DFT results

formula; case; method; remark; result
beta-Si3N4 (0001) (clean surface); "C atom (in C2H8NSi; bonded to 3 H and N; one of 2 alike) of reacted SiH3(NMe2) (split into C2H8NSi (on N and Si) and H (on Si)), θ = 0.67 nm⁻²"; HSE06 ΔSCF on r2SCAN+rVV10 geometries; "its lab check passed, but had no case like this; the surface is metastable, as it has a lower form; other products may be lower"; C 1s core-level binding energy (CLBE, from the surface's pre-adsorption vacuum level, aligned to one measured peak) 291.84 eV
α-cristobalite SiO2(101) slab with single (Q3) silanols at a coverage of 4.9 nm⁻²; "C atom (in a molecule with no bond to the surface; bonded to 3 H and C; one of 3 alike) of intact adsorbed AsEt3, θ = 0.61 nm⁻²"; PBEsol ΔSCF on r2SCAN+rVV10 geometries; its lab check passed, but had no case like this; C 1s core-level binding energy (CLBE, from the surface's pre-adsorption vacuum level, aligned to one measured peak) 290.11 eV
bare Ta(110) surface; C atom (bonded to 2 H, C and S) of intact adsorbed EtSH, θ = 0.81 nm⁻²; RPBE ΔSCF on r2SCAN+rVV10 geometries; "its lab check passed, but had no case like this; at best metastable, as a reacted form is lower"; C 1s BE (vs. EF, one-point calibration to experiment) 284.90 eV
pristine p(2×2)-reconstructed Ge(100) with buckled dimers; "C atom (bonded to 3 H and C; one of 4 alike) of intact adsorbed Si(OEt)4, θ = 0.78 nm⁻²"; r2SCAN ΔSCF on r2SCAN+rVV10 geometries; its lab check passed, but had no case like this; C 1s core-level binding energy (CLBE, from the surface's pre-adsorption vacuum level, aligned to one measured peak) 289.93 eV
GaN(0001) slab with a mixed top termination of 75% Ga–OH and 25% Ga–H2O; "C atom (in C2H5Zn; bonded to 2 H, C and Zn) of the adsorbed product of the step O-H* + ZnEt2 → O-ZnEt* + C2H6, θ = 0.95 nm⁻²"; HSE06 ΔSCF on r2SCAN+rVV10 geometries; "its lab check passed, but had no case like this; the slab has an unscreened polarization field; the surface is metastable, as it has a lower form; the slab's own field lowers the top's lines by roughly 0.2 eV against the substrate's; the product may have lower forms"; C 1s core-level binding energy (CLBE, from the surface's pre-adsorption vacuum level, aligned to one measured peak) 287.99 eV
bare Pt(111) surface; "C atom (bonded to O and 2 C, and to Pt of the surface; C-O 1.36 Å, C-C 1.49 to 1.53 Å, C-surface Pt 2.11 Å) of intact adsorbed hexafluoroacetylacetone (enol), θ = 0.94 nm⁻²"; PBEsol ΔSCF on r2SCAN+rVV10 geometries; its lab check passed, but had no case like this; C 1s BE (vs. EF, one-point calibration to experiment) 285.64 eV
pristine RuAl (110) facet; "C atom (bonded to 3 H and Pt; one of 2 alike) of intact adsorbed Pt(MeCp)Me3, θ = 1.00 nm⁻²"; PBEsol ΔSCF on r2SCAN+rVV10 geometries; "its lab check passed, but had no case like this; partly dissociated, with a bond stretched by over 18%; at best metastable, as a reacted form is lower"; C 1s BE (vs. EF, one-point calibration to experiment) 283.33 eV
hydroxylated (-111) face of monoclinic-phase ZrO2 bearing 4.5 bridging OH groups per square nanometer; "C atom (bonded to H, C and N; one of 2 alike) of intact adsorbed 1,3-dimethylimidazol-2-ylidene, θ = 0.75 nm⁻²"; r2SCAN ΔSCF on r2SCAN+rVV10 geometries; "its lab check passed, but had no case like this; a bond of the surface opens"; C 1s core-level binding energy (CLBE, from the surface's pre-adsorption vacuum level, aligned to one measured peak) 290.87 eV
bare Rh(111) surface; "C atom (bonded to H, 2 C and Ru; one of 4 alike) of intact adsorbed Ru(EtCp)2, θ = 1.01 nm⁻²"; RPBE ΔSCF on r2SCAN+rVV10 geometries; "its lab check passed, but had no case like this; partly dissociated, with a bond stretched by over 18%"; C 1s BE (vs. EF, one-point calibration to experiment) 284.63 eV
hydroxylated m-HfO2(-111) slab with 2.3 singly coordinated and 2.3 bridge-bonded OH groups per nm² of surface; "C atom (in C12H29N3Ta; bonded to 3 H and C; one of 7 alike) of the adsorbed product of the step O-H* + Ta(NtBu)(NEt2)3 → O-Ta(NtBu)(NEt2)2* + HNEt2, θ = 0.76 nm⁻²"; PBEsol ΔSCF on r2SCAN+rVV10 geometries; "its lab check passed, but had no case like this; the product may have lower forms"; C 1s core-level binding energy (CLBE, from the surface's pre-adsorption vacuum level, aligned to one measured peak) 289.90 eV
pristine surface of amorphous Al2O3; "C atom (bonded to H and 2 C; one of 5 alike) of intact adsorbed aniline, θ = 0.90 nm⁻²"; HSE06 ΔSCF on r2SCAN+rVV10 geometries; one small patch, and a learned potential made the glass; C 1s core-level binding energy (CLBE, from the surface's pre-adsorption vacuum level, aligned to one measured peak) 290.92 eV
pristine TiN (100) facet; "C atom (bonded to 3 H and O; one of 3 alike) of intact adsorbed Si(nPr)(OMe)3, θ = 0.56 nm⁻²"; RPBE ΔSCF on r2SCAN+rVV10 geometries; "its lab check passed, but had no case like this; the hole is probably overscreened in this small cell"; C 1s BE (vs. EF, one-point calibration to experiment) 287.40 eV
clean NiSi(010) slab (Miller indices referred to the Pnma cell with b shortest); "C atom (in C4H9S; bonded to 2 H, C and S) of reacted BuSH (split into C4H9S (on Si) and H (on Si)), θ = 0.89 nm⁻²"; PBEsol ΔSCF on r2SCAN+rVV10 geometries; "its lab check passed, but had no case like this; the thin slab distorts; the surface is metastable, as it has a lower form; other products may be lower"; C 1s BE (vs. EF, one-point calibration to experiment) 284.86 eV
bare Co(0001); "C atom (bonded to O and Co, and to 3 Co of the surface; one of 2 alike) of intact adsorbed CoCp(CO)2, coverage 1.19 per nm²"; PBEsol ΔSCF on r2SCAN+rVV10 geometries; its lab check passed, but had no case like this; C 1s BE (vs. EF, one-point calibration to experiment) 285.59 eV
Si(100)-(2×1), with one F on each dimer atom; "C atom (bonded to 3 H and Al; one of 2 alike) of intact adsorbed AlMe2Cl, coverage 0.85 per nm²"; r2SCAN ΔSCF on r2SCAN+rVV10 geometries; "its lab check passed, but had no case like this; at best metastable, as a reacted form is lower"; C 1s core-level binding energy (CLBE, from the surface's pre-adsorption vacuum level, aligned to one measured peak) 289.06 eV
clean anatase TiO2(101); "C atom (bonded to H and 2 C; one of 2 alike) of intact adsorbed thiophene, θ = 0.86 nm⁻²"; r2SCAN ΔSCF on r2SCAN+rVV10 geometries; its lab check passed, but had no case like this; C 1s core-level binding energy (CLBE, from the surface's pre-adsorption vacuum level, aligned to one measured peak) 290.03 eV
hydroxylated (0001) surface of wurtzite ZnO with 5.6 bridging OH groups per nm²; "C atom (in C2H5; bonded to 2 H and C, and to Zn of the surface) of reacted AlEt3 (split into C4H10Al (on O) and C2H5 (on Zn)), θ = 0.92 nm⁻²"; HSE06 ΔSCF on r2SCAN+rVV10 geometries; "its lab check passed, but had no case like this; the slab has an unscreened polarization field; the slab's own field lowers the top's lines by roughly 0.2 eV against the substrate's; other products may be lower"; C 1s core-level binding energy (CLBE, from the surface's pre-adsorption vacuum level, aligned to one measured peak) 286.43 eV
bare Ir(111) surface; "C atom (bonded to H and 2 C, and to Ir of the surface; C-C 1.48 to 1.51 Å, C-surface Ir 2.10 Å; one of 3 alike) of intact adsorbed RuCp2, θ = 0.98 nm⁻²"; RPBE ΔSCF on r2SCAN+rVV10 geometries; "its lab check passed, but had no case like this; partly dissociated, with a bond stretched by over 18%; at best metastable, as a reacted form is lower"; C 1s BE (vs. EF, one-point calibration to experiment) 283.72 eV
bare cubic TaN(100), distorted; "C atom (bonded to H and 2 C, and to Ta of the surface; C-C 1.37 to 1.48 Å, C-surface Ta 2.82 Å; one of 4 alike) of intact adsorbed benzene, coverage 0.65 per nm²"; RPBE ΔSCF on r2SCAN+rVV10 geometries; "its lab check passed, but had no case like this; the thin slab distorts; the surface is metastable, as it has a lower form; the slab is probably too thin, so it may be 0.4 eV off"; C 1s BE (vs. EF, one-point calibration to experiment) 284.54 eV
gaseous dicobalt octacarbonyl (Co2(CO)8); "C atom (bonded to O and 2 Co; one of 2 alike), isolated gas-phase molecule"; r2SCAN ΔSCF on r2SCAN+rVV10 geometries; -; "C 1s binding energy (referenced to the vacuum level, calibrated to one measured line) 293.29 eV; C 1s CLS relative to C coordinated to 4 H in an isolated CH4 molecule 2.45 eV; initial-state part of BE(C 1s) − BE(1s of C bonded to 4 H in CH4 gas) 4.39 eV; final-state component ΔE_final of the C 1s shift from C bonded to 4 H in CH4 gas -1.94 eV"
amorphous Si2N2O with surface densities of 1.7 NH2, 3.4 OH and 3.4 NH per nm²; C atom (bonded to O and 2 C, and to N of the surface) of intact adsorbed acetone, θ = 0.85 nm⁻²; r2SCAN ΔSCF on r2SCAN+rVV10 geometries; "its lab check passed, but had no case like this; one small patch, and a learned potential made the glass; the surface is metastable, as it has a lower form"; C 1s core-level binding energy (CLBE, from the surface's pre-adsorption vacuum level, aligned to one measured peak) 292.72 eV
hydroxylated (0001) surface of hexagonal La2O3 with 10.0 OH groups per nm²; "C atom (in C9H24N3Zr; bonded to 3 H and N; one of 3 alike) of the adsorbed product of the step O-H* + Zr(NEtMe)4 → O-Zr(NEtMe)3* + HNEtMe, θ = 0.83 nm⁻²"; HSE06 ΔSCF on r2SCAN+rVV10 geometries; "its lab check passed, but had no case like this; one of several forms of this termination; the surface is metastable, as it has a lower form; the product may have lower forms; a little less sure, as it converged slowly"; C 1s core-level binding energy (CLBE, from the surface's pre-adsorption vacuum level, aligned to one measured peak) 289.35 eV
beta-Ga2O3 (010) (clean surface); "C atom (in C4H10AlO; bonded to H, O and 2 C) of reacted AlMe2(OiPr) (split into C4H10AlO (on Ga and O) and CH3 (on Ga)), θ = 0.73 nm⁻²"; HSE06 ΔSCF on r2SCAN+rVV10 geometries; "its lab check passed, but had no case like this; the surface is metastable, as it has a lower form; other products may be lower"; C 1s core-level binding energy (CLBE, from the surface's pre-adsorption vacuum level, aligned to one measured peak) 291.96 eV
(10-10) surface of AlN with one NH2 group bound to each outermost aluminum atom and one hydrogen atom to each outermost nitrogen atom; "C atom (bonded to 3 H and N; one of 8 alike) of intact adsorbed Hf(NMe2)4, θ = 1.08 nm⁻²"; HSE06 ΔSCF on r2SCAN+rVV10 geometries; its lab check passed, but had no case like this; C 1s core-level binding energy (CLBE, from the surface's pre-adsorption vacuum level, aligned to one measured peak) 289.51 eV